DFT results

Within r²SCAN+rVV10, a neutral Ta interstitial in TaW3S3Se5 (Cm) (24-atom cell, from the pure elements) (remark: doubtful: the cells may differ in a second way, such as a distortion that only some of them made, so their differences needn't come from the stated change) is found to have a formation energy of 1.56 eV.
A Fe substitutional on Co (Fe_Co) in Sn4CoSc (#69) (1 in 4) was studied in PBEsol, where its density of states within about 0.4 eV of the Fermi level equals 0.568 states/eV per atom, its spin polarisation near the Fermi level equals -1.94 %, its net spin moment of the cell equals 0.267 μB and its largest spin moment on one atom equals 0.442 μB.
Within optB88-vdW, a neutral Cu interstitial (Cu_i) in Ga3CuIr4La2 (#115) (30-atom cell, from the pure elements) (remark: doubtful: it includes the strain energy of another functional's geometry) is found to have a formation energy of 1.82 eV.
A neutral Bi monovacancy (V_Bi) in BiCu3S4 (#121) (32-atom cell) was studied in r2SCAN, where its mean outward shift of the defect site's first shell of neighbours equals -0.085 Å and its largest shift of a host atom equals 0.115 Å.
The (010) surface of BaAu2SnS4 (I222) (7.7 Å film) was studied in HSE06, where its electron affinity equals 3.82 eV.
Within HSE06, a (11-20)-oriented Ni3Pt surface (#166) (6.5 Å film) is found to have a density of states within about 0.2 eV of the Fermi level of 0.246 states/eV per atom, a spin polarisation near the Fermi level of -8.09 % and a largest spin moment on one atom of 1.220 μB.
Within HSE06, a neutral Sn antisite on the Zr site (Sn_Zr) in ZrSnCl6 (#148) (32-atom cell, from the pure elements) (remark: doubtful: it includes the strain energy of another functional's geometry) is found to have a formation energy of 4.99 eV.
Within PBEsol, a (11-20)-oriented AgCo3 surface (#187) (5.2 Å film) is found to have a density of states within about 0.2 eV of the Fermi level of 1.040 states/eV per atom and a largest spin moment on one atom of 1.886 μB.
Within WC, a Ge substitutional on Bi (Ge_Bi) in BiCaS2Cl (#12) (1 in 6) (remark: doubtful: it includes the strain energy of another functional's geometry) is found to have a substitution energy of 1.11 eV.
A neutral Si interstitial (Si_i) in Ge5Si3 (#38) (48-atom cell) was studied in DD-PBE0, where its computed widest gap near the Fermi level equals 0.468 eV and its computed gap between filled and empty levels equals 0.468 eV.
Within HSEsol, a (11-20)-oriented Pt2CoRh surface (#166) (8.1 Å film) is found to have a computed band gap of 0.00 eV.
Within B3PW91, a neutral O interstitial (O_i) in LuYLa4O9 (#8) (30-atom cell) is found to have a computed widest gap near the Fermi level of 5.503 eV and a computed gap between filled and empty levels of 5.503 eV.